formula & symmetry & system & method & remark & result \\
\hline
Cd5ZnS2Te4 & P1 & I substituting for Te (site 3 of 4), 1 in 8 & r2SCAN+rVV10+SOC & doubtful: it includes the strain energy of another functional's geometry & substitution energy 0.74 eV \\
Nb$_{3}$Au$_{2}$ & I4/mmm & $\mathrm{Ru_{Au}}$ defect, 1-in-10 replacement & r2SCAN+rVV10 & - & substitution energy 0.51 eV \\
(11-20)-oriented MgPb$_{3}$S$_{4}$ surface & R-3m & 6.1 Å slab & r²SCAN & - & E$_{vac}$ − E$_{CBM}$ 4.23 eV \\
ScTl$_{2}$SbTe$_{4}$ & P2/m & $\mathrm{Hg_{Tl}}$ defect (site 1 of 2), 1-in-8 replacement & HSE & - & theoretical largest gap near E$_{F}$ 0.435 eV; theoretical energy separation between the highest filled and lowest empty states 0.000 eV \\
(10-10)-oriented Cu$_{5}$Al surface & P-62m & 3.8 Å slab & GGA-PBEsol & - & N(E) within ~0.2 eV of E$_{F}$ 0.347 states/eV per atom \\
(110)-oriented AuCu surface & Pm-3m & 6.5 Å slab & GGA-PBEsol & doubtful & N(E) within ~0.2 eV of E$_{F}$ 0.308 states/eV per atom \\
(010)-oriented ZnSiO$_{3}$ surface & Pnc2 & 14.4 Å slab & GGA-PBEsol & - & theoretical E$_{gap}$ 2.79 eV \\
LiAgMn2TiSe6 & P312 & - & r²SCAN & - & magnetic moment per atom 0.73 Bohr magnetons per atom \\
MgIr$_{2}$O$_{6}$ & P4$_{2}$/mnm & - & vdW-DF-cx & - & N(E) within ~0.4 eV of E$_{F}$ 0.505 states/eV per atom \\
(001)-oriented pyrite-type SiN$_{2}$ surface & - & 6.7 Å slab & HSE & - & theoretical E$_{gap}$ 4.67 eV \\
Hf$_{2}$RuGe$_{2}$ & P4/mbm & - & SevenNet-0 (machine-learned potential) & - & elastic stiffness coefficient c$_{44}$ 57.04 GPa; polycrystalline Poisson's ratio ν (Hill average) 0.398; polycrystalline longitudinal elastic wave velocity v$_{l}$ 4.397 km/s; transverse acoustic velocity v$_{T}$ in polycrystalline form 1.813 km/s; Θ$_{D}$ (elastic) 236.1 K \\
Y3ScAg2 & P4/mmm & (110) surface, 10.1 Å film & HSEsol & doubtful: it includes the strain energy of another functional's geometry & surface formation energy 1.05 J m-2 \\
NaHg$_{2}$GaO$_{4}$ & I-42m & - & r²SCAN & - & atomic volume 15.4 A^3/atom \\
(0001)-oriented AgCu$_{8}$ surface & R-3 & 12.5 Å slab & GGA-PBEsol & - & E$_{vac}$ − E$_{F}$ 4.86 eV \\
LaRuRhAs$_{2}$ & I-4m2 & $\mathrm{V_{Rh}}^{×}$ defect, 25-atom simulation cell, with respect to the elemental phases & r2SCAN-L & doubtful: it includes the strain energy of another functional's geometry & formation enthalpy 0.64 eV \\
K$_{2}$Pb$_{2}$Ge$_{2}$O$_{7}$ & P-3 & - & GGA-PBEsol & - & theoretical E$_{gap}$ 2.97 eV \\
Sr$_{3}$PdCu & - & (010)-oriented film, approximately 8 Å thick, indexed in the ordered unit cell, with Ba on the outermost Sr sites & GGA-PBEsol & - & theoretical E$_{gap}$ 0.00 eV \\
InAl5As6 & C2 & (100) surface, 12.2 Å film & GGA-PBEsol & - & surface formation energy 0.80 J m-2 \\
Nb2Mo4IrAl & Pm & neutral Nb-on-Ir antisite, 32-atom cell & HSE & - & N(E) within ~0.4 eV of E$_{F}$ 0.718 states/eV per atom \\
FrLiWO$_{4}$ & I-4 & $\mathrm{V_{W}}^{×}$ defect, periodic cell with 28 atoms & HSE12 & doubtful: the cell's symmetry or starting geometry may have kept it from a lower structure & theoretical largest gap near E$_{F}$ 3.518 eV; theoretical energy separation between the highest filled and lowest empty states 3.518 eV; total spin moment per cell 6 μB; largest local magnetic moment (spin contribution) 1.307 μB \\
HfCo4Ag & F-43m & Pb substituting for Ag, 1 in 4 & HSE & doubtful: it includes the strain energy of another functional's geometry & substitution energy -0.29 eV \\
As2OS2 & P1 & sheet, 1 layer & SevenNet-0+D3(BJ) (machine-learned potential) & - & ΔH$_{f}$ -0.41 eV atom⁻¹ \\
Ag$_{4}$In & R-3m & - & HSE & doubtful & N(E) within ~0.2 eV of E$_{F}$ 0.233 states/eV per atom \\
Na$_{3}$BrI$_{2}$ & I4/mmm & - & r²SCAN & - & CBM effective mass 0.30 mₑ \\